Computed values

HSEsol predicts that Al5P2As2Bi [R3m] (-1% biaxial strain in the (0001) plane) has a total energy per atom referenced to zero strain of 2.457 meV per atom and an average in-plane stress (tensile positive) of -1.627 GPa.
DFT (PBEsol) gives ferroelectric orthorhombic HfO2 (-1% biaxial strain in the (100) plane) a total energy per atom referenced to zero strain of 2.940 meV per atom and an average in-plane stress (tensile positive) of -4.264 GPa.